Calculated properties

formula, space group, case, theory, remark, result
bare NiAl(110), -, "ordered monolayer of the carboxylic acid C12H24O3 (R-COOH → RCOO* + ½ H2, R = 11-hydroxyundecyl), 3.46 molecules per nm², 2 per cell", r2SCAN+rVV10 on rev-vdW-DF2 geometries, not checked against measurements, energy of reaction per attached molecule starting from the unfunctionalised substrate and the gas (negative if downhill) -2.44 eV; Φ_bare 4.86 eV
vanadium disilicide, P6222, "cleavage on the (10-11) plane, C40 structure, corrugated cleavage plane with the two sides interlocking by 0.03 Å, Si-terminated on both sides", RPBE on rescaled r2SCAN geometries, "not checked against measurements; may be of another magnetic state; this cut was chosen for its relaxed work, and a flat one may break fewer bonds", "ideal work of separation W_sep to create two unrelaxed surfaces 4.35 J m⁻²; ideal cleavage strength (rigid separation, estimated at the opening where the r2SCAN stress peaks) 32.1 GPa"
wurtzite zinc oxide, -, "Cu(Zn)–Li(Zn) pair, charge -1, spin 1/2, about Cs symmetry, nucleus: Zn with 4 O at 1.95 to 1.98 Å, 3.25 Å from the atom with the most spin", r2SCAN on HSE06 geometries, -, quadrupole coupling constant of ⁶⁷Zn -1.12 MHz; spin-up minus spin-down electron count in the atom's Voronoi cell 0.003 electrons
"aqueous conversion of [Ti(C6H5O3)(OH)(H2O)3]²⁺ (octahedral, singlet, ligand bound by 1 carbonyl O and 1 phenolic O) to [TiO(C6H6O3)(H2O)4]²⁺ (octahedral, singlet, ligand bound by 1 phenolic O, protonated at carbonyl O)", -, "balanced by liquid water; ligand, in any protonation state: maltolate", ωB97M-V/SMD//B3LYP-D4 with 12 explicit outer waters and a learned potential's vibrations, not checked against measurements; unsure by about 10 kJ/mol, standard ΔG at 25 °C 10.0 kJ mol⁻¹